crystal & symmetry & functional & calculated band gap [eV] \\
\hline
Cd3BiPAs2 & P-6m2 & PBE+D3 & 0.00 \\